First-principles data

crystal & system & theory & remark & 300 K lattice thermal conductivity k⊥c [W/(m·K)] & phonon thermal conductivity parallel to the c-axis at room temperature [W/(m·K)] \\
\hline
4H-silicon carbide & Ni at the Si position, 4H polytype, hexagonal silicon site, q = -1, 3 unpaired spins, without phonon-carrier scattering, defect density 1e20 cm⁻³ & PBEsol (partly with r²SCAN force constants) + T-matrix and Boltzmann transport & the same calculation in r2SCAN missed its lab check on dopants that give free carriers; the defect's scattering is probably a little low; leaves out scattering by the defect's spin or reorientation; from a small supercell, whose images affect the defect strongly & 213 & 191 \\